DFT results

harmonic transition-state theory on r²SCAN+rVV10//rev-vdW-DF2 gives breakdown of Rh(CH2CHCH)(CO)2 already adsorbed on rhodium (100) into Rh(CO)2* and CH2CHCH* (remark: the same calculation in rev-vdW-DF2 missed its lab check on barriers) a log10 of the forward rate constant in s⁻¹ (200 °C) of 11.0, a log10 of the forward rate constant in s⁻¹ (300 °C) of 11.4, a log10 of the forward rate constant in s⁻¹ (400 °C) of 11.6 and a log10 of the backward rate constant in s⁻¹ (300 °C, per site at unit coverages) of 8.4.
harmonic transition-state theory on RPBE//rev-vdW-DF2 predicts that the reaction Mo((CH3)3CN)2(N(CH3)2)2* → Mo((CH3)3CN)2(N(CH3)2)* + N(CH3)2* on Mo(110) precovered with 14.3 Al per nm² (1.75 nm² cell) (remark: may be too fast, as any rise to the separated fragments isn't counted; the reactant is unbound in this method, so this means little) has a log10 of the forward rate constant in s⁻¹ (200 °C) of 11.6, a log10 of the forward rate constant in s⁻¹ (300 °C) of 11.8 and a log10 of the forward rate constant in s⁻¹ (400 °C) of 11.9.
harmonic transition-state theory on optB88-vdW//rev-vdW-DF2 predicts that Ni(CH2CHCH2)2* + H* → Ni(CH2CHCH2)* + CH3CHCH2* on Ni/Si-terminated NiSi(111) with 2.6 H/nm² precoverage (1.16 nm² surface supercell) (remark: the same calculation in rev-vdW-DF2 missed its lab check on clean surfaces' barriers; the layer rearranges into a higher form than its reference, and a lower one may exist; may be too fast, as any rise to the separated fragments isn't counted) has a log10 of the forward rate constant in s⁻¹ (200 °C, per site at unit coverages) of 7.5, a log10 of the forward rate constant in s⁻¹ (300 °C, per site at unit coverages) of 8.6 and a log10 of the forward rate constant in s⁻¹ (400 °C, per site at unit coverages) of 9.3.
harmonic transition-state theory on RPBE//rev-vdW-DF2 gives the elementary step cyclo[CCCH2CH2CCHCH2CH2]* → cyclo[CCCH2CH2CCCH2CH2]* + H* on the Ir(100) surface a log10 of the forward rate constant in s⁻¹ (200 °C) of 11.7, a log10 of the forward rate constant in s⁻¹ (300 °C) of 11.9, a log10 of the forward rate constant in s⁻¹ (400 °C) of 12.1 and a log10 of the backward rate constant in s⁻¹ (300 °C, per site at unit coverages) of 7.0.
harmonic transition-state theory on optB88-vdW//rev-vdW-DF2 predicts that the reaction Al(N(CH3)2)3F* → Al(N(CH3)2)3* + F* on Al/Ru-terminated RuAl(110) (remark: the same calculation in rev-vdW-DF2 missed its lab check on barriers; a much lower path may exist) has a log10 of the forward rate constant in s⁻¹ (200 °C) of 2.6, a log10 of the forward rate constant in s⁻¹ (300 °C) of 4.6, a log10 of the forward rate constant in s⁻¹ (400 °C) of 6.1 and a log10 of the backward rate constant in s⁻¹ (300 °C, per site at unit coverages) of 7.3.
harmonic transition-state theory on rev-vdW-DF2 gives the reaction Al(CH3)* → Al* + CH3* on Al/Cu-terminated θ-CuAl2(101) (remark: this method missed its lab check on barriers) a log10 of the forward rate constant in s⁻¹ (200 °C) of 3.6, a log10 of the forward rate constant in s⁻¹ (300 °C) of 5.0, a log10 of the forward rate constant in s⁻¹ (400 °C) of 6.0 and a log10 of the backward rate constant in s⁻¹ (300 °C, per site at unit coverages) of 6.3.
harmonic transition-state theory on optB88-vdW//rev-vdW-DF2 predicts that the reaction Ni(CH2CHCH2)(Cp)* → Ni(Cp)* + CH2CHCH2* on Si-terminated NiSi2(111) precovered with 5.2 CH2CHCH2 per nm² (1.15 nm² cell) (remark: the same calculation in rev-vdW-DF2 missed its lab check on clean surfaces' barriers; the surface itself rearranges; the layer rearranges into a lower form than its reference; the barrier may be too high, as the path starts above the reactants' lowest state; counts from the reactant's rearranged layer; the top may be too high, as its layer is in a higher form than the reactant's; the search may have missed a lower arrangement of the layer; the path may rise further; a lower path may have been missed; only an estimate, as no saddle converged; may be too fast, as any rise to the separated fragments isn't counted) has a log10 of the forward rate constant in s⁻¹ (200 °C) of -29.9, a log10 of the forward rate constant in s⁻¹ (300 °C) of -22.7 and a log10 of the forward rate constant in s⁻¹ (400 °C) of -17.7.
harmonic transition-state theory on r²SCAN+rVV10//rev-vdW-DF2 gives the SiHCl3* → SiHCl2* + Cl* step on ZrSi2(021) with Si termination and axes c < a < b (remark: the same calculation in rev-vdW-DF2 missed its lab check on barriers; the saddle is mainly another motion than the bond's breaking) a log10 of the forward rate constant in s⁻¹ (200 °C) of 8.5, a log10 of the forward rate constant in s⁻¹ (300 °C) of 9.1, a log10 of the forward rate constant in s⁻¹ (400 °C) of 9.6, a log10 of the backward rate constant in s⁻¹ (300 °C, per site at unit coverages) of -5.0 and a log10 of the reaction probability per collision from the gas (300 °C) of -3.7.
harmonic transition-state theory on optB88-vdW//rev-vdW-DF2 predicts that SiClI(ads) → SiI(ads) + Cl(ads) on tetragonal MoSi2(110) (Mo/Si termination) (remark: the same calculation in rev-vdW-DF2 missed its lab check on barriers) has a log10 of the forward rate constant in s⁻¹ (200 °C) of 8.1, a log10 of the forward rate constant in s⁻¹ (300 °C) of 8.9, a log10 of the forward rate constant in s⁻¹ (400 °C) of 9.4 and a log10 of the backward rate constant in s⁻¹ (300 °C, per site at unit coverages) of 7.3.
harmonic transition-state theory on rev-vdW-DF2 predicts that the reaction Ni(CH2CHCH2)(Cp)* → Ni(Cp)* + CH2CHCH2* on Ni-terminated δ-Ni2Si(100) (axes b < a < c) precovered with 1.9 CH2CHCH2 per nm² (1.05 nm² surface supercell) (remark: this method missed its lab check on clean surfaces' barriers; the layer rearranges into a higher form than its reference, and a lower one may exist; an adsorbate's ring lies on the surface, and has nearly left its metal; no saddle was found on the path; may be too fast, as any rise to the separated fragments isn't counted) has a log10 of the forward rate constant in s⁻¹ (200 °C) of 7.8, a log10 of the forward rate constant in s⁻¹ (300 °C) of 9.0 and a log10 of the forward rate constant in s⁻¹ (400 °C) of 9.9.
harmonic transition-state theory on optB88-vdW//rev-vdW-DF2 predicts that the reaction SiH3N(CH3)2* → N(CH3)2* + SiH3* on Si-terminated CoSi2(111) precovered with 3.4 (EtCp) per nm² (1.49 nm² surface supercell) (remark: the same calculation in rev-vdW-DF2 missed its lab check on clean surfaces' barriers; the layer has a lower arrangement that the search missed; may be too fast, as any rise to the separated fragments isn't counted) has a log10 of the forward rate constant in s⁻¹ (200 °C) of -5.5, a log10 of the forward rate constant in s⁻¹ (300 °C) of -2.9, a log10 of the forward rate constant in s⁻¹ (400 °C) of -1.0 and a log10 of the reaction probability per collision from the gas (300 °C, if the layer doesn't block it) of -14.5.
harmonic transition-state theory on optB88-vdW//rev-vdW-DF2 predicts that the reaction Ta((CH3)3CN)(HN(CH3)2)(N(CH3)2)2(NH2)* → Ta((CH3)3CN)(N(CH3)2)2(NH2)* + HN(CH3)2* on N-terminated ε-TaN(10-11) (remark: the same calculation in rev-vdW-DF2 missed its lab check on barriers; the barrier may be too low, as DFT didn't follow the whole path) has a log10 of the forward rate constant in s⁻¹ (200 °C) of 12.5, a log10 of the forward rate constant in s⁻¹ (300 °C) of 12.6, a log10 of the forward rate constant in s⁻¹ (400 °C) of 12.6 and a log10 of the backward rate constant in s⁻¹ (300 °C, per site at unit coverages) of -7.3.